Simulation summary

DFT-r2SCAN gives hexagonal Co₂BeGe (11-23) [P-6m2] an E_surf of 1.03 J/m2.
DFT-r2SCAN predicts that monoclinic Sc₃ZrO (021) [Cm] has an E_surf of 1.48 J/m2.
DFT-r2SCAN predicts that monoclinic Ca₃TbAlTi₃O₁₂ (010) [Pc] has an E_surf of 1.30 J/m2.
DFT-r2SCAN gives tetragonal Sc₅Co₂Pd₄Sn₂Sb₃ (103) [I-4m2] an E_surf of 1.57 J/m2.
DFT-r2SCAN predicts that triclinic Be₄Ni₃Al₅O₁₆ (120) [P-1] has an E_surf of 1.74 J/m2.
DFT-r2SCAN gives the (10-12) surface of PI3 [P63] (remark: may be polar) an E_surf of 0.11 J/m2.
DFT-r2SCAN gives the (110) surface plane of tetragonal technetium dioxide (TcO₂) [P4₂/mnm] an E_surf of 1.39 J/m2.
DFT-PBEsol gives monoclinic V₈ReGe (301) [P2/m] an E_surf of 2.87 J/m2.
DFT-r2SCAN gives orthorhombic Mn₃BC (130) [Cmcm] an E_surf of 1.83 J/m2.
DFT-r2SCAN gives the (10-11) surface of Ge2TeO6 [P-31m] an E_surf of 0.52 J/m2.
r²SCAN+rVV10 gives trigonal ScZr₂NbFe₈ (11-21) [P3m1] an E_surf of 2.76 J/m2.
r²SCAN+rVV10 gives the (-115) surface of Na12Mg2W3O17 [P-1] an E_surf of 0.78 J/m2.
DFT-r2SCAN predicts that cubic Ba₂BiNbO₆ (110) [Fm-3m] has an E_surf of 0.71 J/m2.
DFT-PBEsol predicts that the (11-26) surface plane of rhombohedral AGS (AgGaS₂) [R-3m] has an E_surf of 0.25 J/m2.
DFT-r2SCAN gives tetragonal MoMnFe (001) [P4₁22] an E_surf of 2.58 J/m2.
DFT-r2SCAN gives hexagonal Ni₂Mo₃O₈ (0001) [P6₃mc] (remark: may be polar) an E_surf of 1.01 J/m2.
r²SCAN+rVV10 predicts that tetragonal NbMn₂ (105) [I4/mmm] has an E_surf of 2.40 J/m2.
r²SCAN+U predicts that the (001) surface of Cu2NiCl6 [C2/m] has an E_surf of 0.03 J/m2.
DFT-r2SCAN gives tetragonal Li₇SbSe₂ (102) [I4/mmm] (remark: may be polar) an E_surf of 0.51 J/m2.
DFT-r2SCAN gives rhombohedral Ti₂MoFe₆ (01-18) [R-3m] an E_surf of 2.70 J/m2.
DFT-r2SCAN gives tetragonal Cu₃Pt₂AlIr₆S₁₆ (001) [I-42m] (remark: may be polar) an E_surf of 0.90 J/m2.
r²SCAN+rVV10 predicts that hexagonal NaCdBi (11-20) [P6₃mc] has an E_surf of 0.53 J/m2.
DFT-r2SCAN gives rhombohedral Ca₅Fe₆O₁₄ (0001) [R-3] an E_surf of 0.91 J/m2.
DFT-r2SCAN predicts that hexagonal ScTiFe₃Si (10-11) [P6₃mc] has an E_surf of 2.36 J/m2.
DFT-r2SCAN gives cubic LiMnNiGe (210) [F-43m] an E_surf of 1.44 J/m2.
DFT-r2SCAN gives orthorhombic Li₂CdSnGe (010) [Imma] an E_surf of 0.51 J/m2.
DFT-r2SCAN gives monoclinic Ni₄Si₃B (11-1) [Pm] (spin-paired calculation) an E_surf of 1.66 J/m2.
DFT-r2SCAN predicts that the (110) surface of Rb3LaF6 [P21/c] has an E_surf of 0.28 J/m2.
DFT-r2SCAN gives trigonal Fe₄Al₂O₉ (10-14) [P-3c1] an E_surf of 1.52 J/m2.
r²SCAN+rVV10 gives monoclinic NdTh₂Sb₃Te (110) [Cc] an E_surf of 1.04 J/m2.
DFT-r2SCAN gives the (111) surface of Cu3MnGa2Se6 [Fdd2] an E_surf of 0.48 J/m2.
r²SCAN+rVV10 gives the (001) surface of TaNi2Te2 [Pnma] (no spin) an E_surf of 0.19 J/m2.